DFT results

Task: estimate the DFT (PBE) result for α-quartz silicon dioxide (space group P3_221) (remark: doubtful).
Answer: hole effective mass (harmonic mean over directions) 3.247 m₀

Task: estimate the DFT (PBEsol) result for wurtzite cadmium(II) oxide (space group P6_3mc) ((11-20) plane strained biaxially by -1%).
Answer: lattice parameter along the a axis 3.624 Å, unit-cell parameter c 5.630 Å, density 6.582 g/cm^3, average nearest-neighbor distance 2.187 Å, shortest bond length from Cd to its first coordination sphere 2.187 Å and first-shell Cd bond distance (max.) 2.216 Å
When unstrained CdO (rock-salt, Fm-3m) is measured, the density is 8.15 g/cm³.

Task: estimate the DFT (PBEsol) result for LaIn2SiGe (space group I4mm).
Answer: DOS within ~0.2 eV of E_F 0.577 states/eV per atom

Q: What does PET-OMat-S (machine-learned potential) give for tetragonal Ir2CoSi6 (space group I4/mmm)?
A: The shear modulus (VRH average) is 37.13 GPa, the VRH-averaged elastic modulus E is 103.5 GPa, the C11 is 221.2 GPa, the C12 is 98.91 GPa, the C13 is 159.7 GPa and the C33 is 215.2 GPa.

Task: estimate the DFT (PBEsol) result for rhombohedral InTlNP (space group R3m) (6 GPa).
Answer: volume per atom 19.6 A^3/atom

Task: estimate the DFT (PBEsol) result for cubic ZrHfSr2O6 (space group Fm-3m) (15 GPa).
Answer: lattice parameter along the a axis 8.035 Å, density 6.927 g/cm^3, average nearest-neighbor distance 2.175 Å, shortest bond length from Sr to its first coordination sphere 2.841 Å, first-shell Sr bond distance (max.) 2.841 Å and volumetric change -7.252 %

Task: estimate the PBE0 result for hexagonal La3BaSb3S (space group P-6m2).
Answer: theoretical E_g (direct) 2.318 eV

Task: estimate the DFT (PBE) result for monoclinic Al5N2P2As (space group Cm).
Answer: formation energy from the elements -0.69 eV per atom

Task: estimate the PET-OMat-S (machine-learned potential) result for WCrO6 (space group P4/mmm).
Answer: lowest q = 0 optical phonon frequency ν_opt (minus sign if imaginary) -276.8 cm⁻¹

Q: What does PET-OMAD-S (machine-learned potential) give for hexagonal BiTi3 (space group P6_3/mmc) ((0001) biaxial strain, ε_∥ = +2%, ε_⊥ = 0)?
A: The strain energy per atom is 10.15 meV atom⁻¹ and the average of the two in-plane principal stresses (tension taken as positive) is 4.316 GPa.

Task: estimate the DFT (PBE) result for hexagonal V2ScN2Cl (space group P-6m2).
Answer: DOS within ~0.2 eV of E_F 0.749 states/eV per atom

Task: estimate the r2SCAN meta-GGA result for tetragonal Al3NiPtIr (space group P4mm).
Answer: theoretical VBM–CBM gap 0.00 eV